First-principles data

* Co6TiSiGe5 (space group P6mm), +1.5% uniaxial strain along [0001]: DFT-PBE density of states within about 0.4 eV of the Fermi level 0.761 states/eV per atom, largest spin moment on one atom 0.000 μB, spin polarisation near the Fermi level -1.39 %